Simulation summary

[HSE06 hybrid DFT] BeZn3Se4 in I-42m, (100) surface, 8.3 Å film: average nearest-neighbor distance = 2.269 Å, film thickness measured between the outermost atomic centers = 8.817 Å, separation of the closest pair of atoms = 2.151 Å
[DFT (PBEsol)] iron gallium nitride Fe7GaN2 in Fm-3m, cubic, S dopant on a N site, 1 of 8 replaced: average DOS within approximately ±0.4 eV of the Fermi level = 1.041 states/eV per atom, spin polarization near the Fermi level = -26.35 %, net spin magnetic moment per cell = 46.49 μ_B, largest on-site spin moment = 2.851 μ_B
[r2SCAN meta-GGA] rock-salt CdS, Cr dopant on a Cd site, 1 of 27 replaced (remark: doubtful: the moment doesn't fit the electron count, so bands are partly filled on this k-mesh): net spin magnetic moment per cell = 3.25 μ_B, largest on-site spin moment = 3.212 μ_B
[HSE06 hybrid DFT] Th2Al2C3 in Pnnm, (010) surface, 17.3 Å film: average DOS within approximately ±0.2 eV of the Fermi level = 0.129 states/eV per atom
[DFT (PBEsol)] BaCuCoF6 in C2: volume = 15.4 Å^3/atom
[PET-MAD-S 1.6 (machine-learned potential)] vanadium tungsten molybdenum silicide V2WMoSi8 in P2/m, monoclinic, Sn dopant on a Si site (next to 1 Mo, 5 Si, 2 V and 2 W), 1 of 16 replaced: energy of substitution = 2.30 eV
[SevenNet-l3i5 (machine-learned potential)] silver chloride AgCl in R3m, rhombohedral, Se dopant on a Cl site (site 2 of 4), 1 of 16 replaced: energy of substitution = 1.52 eV
[r2SCAN meta-GGA] La2Au4CuGa3 in P-4m2, Cd substituting for Au (site 2 of 3), 1 in 16 (remark: doubtful: it includes the strain energy of another functional's geometry): energy of substitution = 0.60 eV
[DFT (PBEsol)] D019 WIr3 in P63/mmc, hexagonal: average DOS within approximately ±0.4 eV of the Fermi level = 0.552 states/eV per atom
[r2SCAN meta-GGA] Co4Ni5Pt intermetallic in Amm2, orthorhombic: magnetic moment per atom = 1.15 μB/atom
[vdW-DF-C09] WMo14Al intermetallic in P4/mmm, tetragonal: average DOS within approximately ±0.4 eV of the Fermi level = 0.592 states/eV per atom
[SevenNet-0 (machine-learned potential)] EuZnSbF in P4/nmm, (100) surface, 8.5 Å film: specific surface energy = 0.45 J/m^2